{"formula": "Cr3 N1 Rh1", "sg": "Pm-3m", "case": "(110)-oriented surface, top layer half a layer of Cr, then CrRhN", "xc": "r²SCAN", "vacuum work function [eV]": 3.79}
{"formula": "Au3 In4 La1", "sg": "P4/mmm", "case": "(100)-oriented surface, top layer LaAuIn2, then Au2In2", "xc": "r²SCAN", "vacuum work function [eV]": 3.94}